HSE06 on r²SCAN+rVV10 geometries run on bilayer heterojunction with a WS2 top layer and a polar CuBiP2S6 bottom layer, 2×2 on 1×1 cells, the polar layer strained to fit, the polar layer's dipole away from WS2, which lies on its side without the Cu (remark: not checked against measurements) finished: WS2 VBM vs. vacuum below the polar layer = -5.800 eV, E_CBM(WS2) − E_CBM(polar layer) = 0.158 eV, conduction band minimum of WS2 relative to the vacuum level below the polar layer = -3.507 eV